InAl4Bi2Sb3 (R3m) by HSE06+D3 → magnetization M 0.00 Bohr magnetons per atom